Computed values

Calculations on D03 trimanganese silicide (uniaxially strained by -3.6% along [001]) with PBEsol (remark: doubtful) yield a magnetic moment per atom of 0.3 μB/atom.
Calculations on cubic iron monoaluminide [Pm-3m, #221] with PBEsol+SOC yield a magnetic moment per atom of 0.4 μB/atom.